crystal; space group; functional; avg. NN distance at the Sb site (12 neighbors) [Å]
AgAu3Sb; C2/c; GGA-PBEsol; 2.972